r²SCAN predicts that InAlPSb [Cc] has an average volume per atom of 27.1 Å3/atom.